DFT results

rev-vdW-DF2 run on elementary step *HCOOH → *COOH + *H on Rh(211) in the presence of 1.7 adsorbed MeCp per nm², supercell area of 1.78 nm² (remark: this method missed its lab check on clean surfaces' barriers; the layer has a lower arrangement that the search missed; any barrier to entering the layer is left out; no saddle, as the path falls straight to the products) finished: apparent activation energy along the proposed path, relative to the reactant in the gas phase = -0.95 eV
RPBE//rev-vdW-DF2 run on surface Al(CH3)3 splitting into Al(CH3)2 and CH3, all adsorbed, on Al/Ir-terminated IrAl(110) precovered with 7.8 CH3 per nm², supercell area of 1.02 nm² (remark: the surface itself rearranges; the layer rearranges into a higher form than its reference, and a lower one may exist; getting through the layer probably has a higher barrier; no saddle was found on the path) finished: apparent activation energy along the proposed path, relative to the reactant in the gas phase = 3.25 eV
r2SCAN+rVV10//rev-vdW-DF2 run on MoO2Cl2* → MoOCl2* + O* on the Si-terminated Mo3Si(110) surface with 7.4 CH3/nm² preadsorbed, supercell area of 1.35 nm² (remark: the same calculation in rev-vdW-DF2 missed its lab check on clean surfaces' barriers; the layer has a lower arrangement that the search missed; the barrier may be far too high, as the path may not begin at the reactant's lowest pose; the layer rearranges into a higher form than its reference, and a lower one may exist; the barrier may be far too high, as the top wasn't joined to the reactant; no saddle, as the path falls straight to the products) finished: apparent activation energy along the proposed path, relative to the reactant in the gas phase = -0.86 eV
rev-vdW-DF2 run on reaction Ti(CH3)Cl3* → TiCl3* + CH3* on Al-terminated γ-TiAl(110) precovered with 8.8 Cl per nm², supercell area of 1.37 nm² (remark: this method missed its lab check on clean surfaces' barriers; the layer has a lower arrangement that the search missed; the surface itself rearranges; counts from the reactant's rearranged layer; the top may be too high, as its layer is in a higher form than the reactant's; the search may have missed a lower arrangement of the layer; may include a further rebuilding of the surface; the layer is metastable; no saddle, and the path may rise further) finished: apparent activation energy along the proposed path, relative to the reactant in the gas phase = 1.32 eV
optB88-vdW//rev-vdW-DF2 run on H transfer to the surface (Si3H8* → SiH3SiH2SiH2* + H*) on the Si-terminated TaSi2(10-12) slab with a preadsorbed I layer of 6.5 atoms nm⁻², supercell area of 1.53 nm² (remark: the same calculation in rev-vdW-DF2 missed its lab check on clean surfaces' barriers; the surface itself rearranges; the search may have missed a lower arrangement of the layer; the barrier may be far too high, as the top wasn't joined to the reactant; no saddle, as the path falls straight to the products; further bonds break past the saddle) finished: apparent activation energy along the proposed path, relative to the reactant in the gas phase = 1.63 eV
RPBE//rev-vdW-DF2 run on SiHCl3* → SiCl3* + H* on the Si-terminated NiSi2(111) surface with 5.2 CH2CHCH2/nm² preadsorbed, supercell area of 1.15 nm² (remark: the layer has a lower arrangement that the search missed; the surface itself rearranges; the search may have missed a lower arrangement of the layer; no saddle was found on the path) finished: apparent activation energy along the proposed path, relative to the reactant in the gas phase = 1.65 eV
optB88-vdW//rev-vdW-DF2 run on surface reaction SiH3N(CH3)2_ad → SiH2N(CH3)2_ad + H_ad on Si-terminated MoSi2(112) (tetragonal phase) in the presence of 19.4 coadsorbed Mo per nm², supercell area of 1.24 nm² (remark: the same calculation in rev-vdW-DF2 missed its lab check on clean surfaces' barriers; the surface itself rearranges; the layer rearranges into a lower form than its reference; the barrier may be far too high, as the top wasn't joined to the reactant; no saddle, as the path falls straight to the products; further bonds break past the saddle) finished: apparent activation energy along the proposed path, relative to the reactant in the gas phase = -3.09 eV
optB88-vdW//rev-vdW-DF2 run on reaction Al(CH3CH(CH2)CH3)3* → Al(CH3CH(CH2)CH3)2* + CH3CH(CH2)CH3* on Al-terminated θ-CuAl2(001) precovered with 1.1 iPr-amd per nm², 1.83 nm² cell, iPr-amd: N,N'-diisopropylacetamidinate (remark: the same calculation in rev-vdW-DF2 missed its lab check on clean surfaces' barriers; the layer rearranges into a higher form than its reference, and a lower one may exist; the barrier may be far too high, as the top wasn't joined to the reactant; any barrier to entering the layer is left out; no saddle, as the path falls straight to the products) finished: apparent activation energy along the proposed path, relative to the reactant in the gas phase = -0.57 eV
RPBE//rev-vdW-DF2 run on the reaction Ni(CH2CHCH2)2* → Ni(CH2CHCH2)* + CH2CHCH2* on Ni/Si-terminated NiSi(111) precovered with 2.6 N(CH3)2 per nm², 1.16 nm² cell (remark: the layer rearranges into a higher form than its reference, and a lower one may exist; any barrier to entering the layer is left out; no saddle was found on the path) finished: apparent activation energy along the proposed path, relative to the reactant in the gas phase = 1.16 eV
RPBE//rev-vdW-DF2 run on Zn(C2H5)Cl(ads) → Zn(C2H5)(ads) + Cl(ads) on the Co(0001) surface (remark: no saddle, as the path falls straight to the products; a reactant or product has no intact minimum) finished: apparent activation energy along the proposed path, relative to the reactant in the gas phase = 0.25 eV
rev-vdW-DF2 run on the reaction HCl* → Cl* + H* on Si-terminated NbSi2(10-12) precovered with 13.7 O per nm², 1.53 nm² cell (remark: this method missed its lab check on clean surfaces' barriers; the layer has a lower arrangement that the search missed; the surface itself rearranges; counts from the reactant's rearranged layer; the top may be too high, as its layer is in a higher form than the reactant's; may include a further rebuilding of the surface; a lower path, on which other bonds change too, may exist; any barrier to entering the layer is left out; no saddle, as the path falls straight to the products) finished: apparent activation energy along the proposed path, relative to the reactant in the gas phase = -0.14 eV
optB88-vdW//rev-vdW-DF2 run on reaction Al(C2H5)2(Cp)* → Al(C2H5)2* + (Cp)* on Al-terminated NiAl(100) (remark: the same calculation in rev-vdW-DF2 missed its lab check; no saddle was found on the path) finished: apparent activation energy along the proposed path, relative to the reactant in the gas phase = -2.76 eV